First-principles data

We ran vdW-DF3-opt2 on the (010) surface of Mg2Cd2ZnS5 (space group Cm) (8.0 Å film) and found that its ionization energy is 6.38 eV. We ran PBEsol on the SnC (112̄0) surface (space group R3̄m, no. 166) (7.1 Å slab) and found that its surface energy is 0.54 J/m2. When the HfO₂ (1 0 1) surface (space group P4₂/nmc, no. 137) (8.8 Å slab) is calculated with r²SCAN+D3(BJ)-ATM, the electron affinity is 2.25 eV. Measurements on HfO2 (phase not stated) find an electron affinity of 2.5 eV. We ran PBEsol on Mn₄PSb₂As (space group Pm, no. 6) and found that its net magnetic moment is 0.90 μB/atom. We ran M05 on GaSiO3 (space group P-31m) and found that its theoretical band gap is 6.12 eV. We ran PBEsol on a gallium dopant on a platinum site (GaPt) (next to 3 Cu and 9 Pt) in CuPd₂Pt₆ (space group P6̄m2, no. 187) (4.17% Ga-doped) (remark: doubtful) and found that its density of states within about 0.4 eV of the Fermi level is 1.252 states/eV per atom. We ran r2SCAN on an osmium dopant on a ruthenium site (OsRu) in RuLa₃ (space group Pnma, no. 62) (substituted fraction x = 1/8) and found that its density of states within about 0.4 eV of the Fermi level is 1.067 states/eV per atom. We ran PET-OMat-S (machine-learned potential) on NaKRb₂Cs₂As₂ (space group P3m1, no. 156) and found that its transverse speed of sound in a polycrystal is 1.258 km/s and its elastic Debye temperature is 120.1 K. We ran DD-PBE0 on a silver dopant on a zirconium site (AgZr) in ZrS₃ (space group P2₁/m, no. 11) (12.5% Ag-doped) and found that its theoretical gap between filled and empty levels is 0.628 eV, its net spin moment of the cell is 1 μB and its largest spin moment on one atom is 0.162 μB. When N substituting for O (site 2 of 2) in Ba3Fe2O5Te (space group P4/mmm) (1 in 15) is calculated with r2SCAN (remark: not the ground state; doubtful: the cells may differ in a second way, such as a distortion that only some of them made, so their differences needn't come from the stated change), the density of states within about 0.4 eV of the Fermi level is 0.270 states/eV per atom and the spin polarisation near the Fermi level is -40.39 %. We ran SOGGA on a neutral missing cobalt atom (VCo) (site 3 of 3) in AlCo₆Ge (space group P4/mmm, no. 123) (32 atoms/cell) and found that its density of states within about 0.4 eV of the Fermi level is 1.195 states/eV per atom, its spin polarisation near the Fermi level is -63.02 %, its net spin moment of the cell is 29.81 μB and its largest spin moment on one atom is 1.709 μB. We ran PBEsol on Au₄Ta₂NbZr₃ (space group Amm2, no. 38) and found that its formation energy is -0.33 eV/atom. We ran r²SCAN+SOC on the PdRbCsS₂ (0 1 0) surface (space group Imm2, no. 44) (11.0 Å slab) and found that its surface energy is 0.52 J/m2. When a neutral Sc-on-Au antisite (next to 5 Au, 3 Sc and 2 Zr) in ScZr2Au6 (space group C2/m) (27-atom cell) is calculated with r2SCAN (remark: doubtful: the average over energy may be far from the value at the Fermi level itself, and can even change the other way), the density of states within about 0.4 eV of the Fermi level is 0.551 states/eV per atom. We ran PBEsol on Heusler GaNi₂Nb and found that its density of states within about 0.4 eV of the Fermi level is 0.659 states/eV per atom. When the AlCo₂Si (1 1 0) surface (space group Fm3̄m, no. 225) (5.9 Å slab) is calculated with HSE06, the theoretical band gap is 0.00 eV. When a neutral hydrogen interstitial (Hᵢ) in NiRh (space group I4₁/amd, no. 141) (rhodium-rich, 36 atoms/cell) is calculated with HSE06 (remark: doubtful: it includes the strain energy of another functional's geometry), the formation energy is 0.03 eV. We ran PET-OMat-S (machine-learned potential) on a neutral Sc vacancy in Sc2IrCo3 (space group R-3m) (24-atom cell, from the pure elements) and found that its formation energy is 3.05 eV. We ran PBEsol on a neutral missing antimony atom (VSb) (next to 3 Cu) in CuNiSr₂Sb₂ (space group P6̄m2, no. 187) (24-atom supercell, referenced to the pure elements) (remark: doubtful) and found that its formation energy is 3.20 eV. We ran HSE06 on a neutral Nb-on-Al antisite (site 2 of 2) in D022 NbAl3 (space group I4/mmm) (36-atom cell, Nb-rich) (remark: doubtful: it includes the strain energy of another functional's geometry) and found that its formation energy is 1.46 eV. We ran PBEsol on Fe substituting for Pd in a sheet of PdGeS3 (1 in 4) (remark: doubtful: the moment doesn't fit the electron count, so bands are partly filled on this k-mesh) and found that its net spin moment of the cell is 1.881 μB and its largest spin moment on one atom is 1.681 μB. When the Rb₂SbF₅ (0 0 1) surface (space group Cmcm, no. 63) (13.6 Å slab) is calculated with r2SCAN, the electron affinity is 1.40 eV. We ran r2SCAN on a gallium dopant on an aluminum site (GaAl) (next to 8 Al, 1 Cu, 2 Ti and 1 W) in Al₈CuWTi₂ (space group Amm2, no. 38) (substituted fraction x = 1/24) and found that its density of states within about 0.4 eV of the Fermi level is 0.401 states/eV per atom. When a neutral missing gadolinium atom (VGd) in GdH₃ (space group P3̄c1, no. 165) (gadolinium-rich, 24 atoms/cell) is calculated with PBEsol, the formation energy is 6.62 eV.